AlTi36N40 (P-4, tetragonal) was studied in r²SCAN, where its shear modulus equals 187 GPa and its elastic modulus equals 459 GPa.